DFT results

revPBE predicts that Cr2VWMn4 (R-3m) has an electronic density of states near the Fermi level (within about 0.2 eV) of 1.295 states/eV per atom. GGA-PBE gives FeCo$_{2}$Ni (P4/mmm, No. 123) an electronic density of states near the Fermi level (within about 0.2 eV) of 0.885 states/eV per atom, a Fermi-surface average of v$_{F}$ of 3.120 10⁵ m/s, a near-E$_{F}$ spin polarization of -58.85 % and a highest spin magnetic moment among all atomic sites of 2.637 μB. LDA gives TaHf$_{2}$C$_{3}$ (P$\bar{3}$m1, No. 164) (constrained to the TaNb$_{2}$C$_{3}$ lattice) an electronic density of states near the Fermi level (within about 0.2 eV) of 0.230 states/eV per atom. GGA-PBE predicts that NiAl$_{3}$ (I4/mmm, No. 139) has an electronic density of states near the Fermi level (within about 0.2 eV) of 0.506 states/eV per atom, a Fermi-surface average of v$_{F}$ of 6.760 10⁵ m/s, an intraband plasma frequency ω$_{p}$ (isotropic average) of 7.239 eV, a ħω_p,ab of 7.344 eV, a ħω_p,c of 7.025 eV and a directionally averaged resistivity–mean free path product of 7.282 10⁻¹⁶ Ω m².